DFT results

A sheet of TaWS3Se (-2% uniaxial strain in its plane, at right angles to a shortest lattice vector) was studied in r2SCAN+rVV10, where its average DOS within approximately ±0.2 eV of the Fermi level equals 0.456 states/eV per atom.
wurtzite aluminum antimonide (-0.75% uniaxial strain along [0001]) was studied in r2SCAN meta-GGA, where its mean strain normal to the load axis equals 0.141 %.